Calculated properties

- Na4Cd4P2BiSb (No. 6): PET-OMat-S (machine-learned potential) heat of formation -0.25 eV atom⁻¹
- Sc3GeN (No. 63), Bi on the Sc site (Bi_{Sc}) (14-fold site), substituted fraction x = 1/18: HSE near-Fermi-level density of states (DOS, window half-width ≈ 0.4 eV) 0.424 states/eV per atom
- Na2PdS2 (No. 36), O on the S site (O_{S}) (5-fold site), substituted fraction x = 1/20: r²SCAN+rVV10 calculated largest energy gap near the Fermi level 1.181 eV, calculated gap between the highest occupied and lowest unoccupied levels 1.181 eV
- ordered Cd0.75Hg0.25Se (No. 31), As on the Se site (As_{Se}) (site 1 of 3), substituted fraction x = 1/16: optPBE-vdW (remark: doubtful: it includes the strain energy of another functional's geometry) substitution energy 1.77 eV